First-principles data

## orthorhombic Ta₅V₃N₈ (space group Amm2, no. 38)
rVV10 results
computed band gap: 0.00 eV

## SrNi2In2 (space group C2/m)
PBEsol+SOC results
computed band gap: 0.00 eV

## monoclinic LiVBr₄ (space group P2/m, no. 10), parallel magnetic moments
HSE06 results
remark: doubtful
computed band gap: 2.29 eV

## triclinic InSbSe₄ (space group P1, no. 1)
HISS results
computed band gap: 0.00 eV